* pristine Ru(0001), reaction Ru(EtCp)2 → C14H17Ru* + H* (by C-H scission; Ru(EtCp)2 = bis(ethylcyclopentadienyl)ruthenium) at a full inhibitor layer of bis(dimethylamino)dimethylsilane (bound by SiMe2(NMe2)2 → SiC6H17N2* + ½ H2; 1.9 per nm²), 1.57 nm² cell: r²SCAN+rVV10 (remark: an unconfirmed saddle; the inhibitors move aside, over an unknown barrier) C–H distance of the forming or breaking bond in the activated complex 1.52 Å, H–Ru distance of the forming or breaking bond in the activated complex 2.76 Å, C–Ru distance of the forming or breaking bond in the activated complex 2.31 Å
* pristine W(110), reaction Hf(NMe2)4 → C8H23HfN4* + H* (by C-H scission; Hf(NMe2)4 = tetrakis(dimethylamido)hafnium) at a full inhibitor layer of benzaldehyde (bound by benzaldehyde → C7H5O* + ½ H2; 2.0 per nm²), 1.48 nm² cell: r²SCAN+rVV10 C–H distance of the forming or breaking bond in the activated complex 1.44 Å, H–W distance of the forming or breaking bond in the activated complex 2.78 Å, C–W distance of the forming or breaking bond in the activated complex 3.78 Å